Ga5V2 (space group P4/mbm), (201) surface plane / DFT-r2SCAN / surface energy γ: 1.5 J/m2